Simulation summary

formula; space group; system; functional; ionization energy [eV]; measured
ordered W0.5Mo0.5SSe; Pm, No. 6; two-dimensional crystal, layer count 1; DFT-LDA; 5.75; -
indium antimonide; -; slab model of the (10-10) surface, thickness of about 12 Å, with substitution of the outermost Sb by As; HSEsol; 5.22; -
diamond-cubic germanium (001) surface; Fd-3m, No. 227; 4.3 Å film with H-terminated surfaces; GGA-PBEsol; 5.42; -
ordered Hg0.5Zn0.5Te (11-20) surface; P3m1, No. 156; 8.9 Å thick film; GGA-PBEsol; 5.22; -
K2HgO2 (potassium mercury oxide); I4/mmm, No. 139; (110) slab, 8.3 Å thick film; TPSS; 4.11; -
MgSnAs2 (magnesium tin arsenide); -; slab model of the (11-20) surface, slab thickness of about 9 Å, indexed in the ordered cell, As atoms nearest the surface replaced with P; GGA-PBE; 5.15; -
cubic potassium antimonide (110) surface; -; 17.4 Å thick film; HSE; 2.96; K3Sb (phase not stated): ionisation energy 2.6 eV (film, effective photoemission threshold of photocathode)
CsNa2BO3; -; (100) film, about 9 Å thick, with S for the outermost O; GGA-PBE; 3.33; -
zincblende aluminum nitride (110) surface; -; 7.8 Å thick film; LAK; 5.66; AlN (P63mc): ionisation energy 9.5 eV (air-exposed epitaxial film, unchanged after sputter and anneal, synchrotron ARUPS)
HfSSe; P3m1, No. 156; two-dimensional crystal, layer count 2; RPBE; 5.63; -
AuAsTe2 (11-20) surface; P3m1, No. 156; 4.7 Å thick film; GGA-PBEsol; 4.89; -
AuTeI (001) surface; P21/c, No. 14; 14.3 Å thick film; GGA-PBEsol; 5.75; -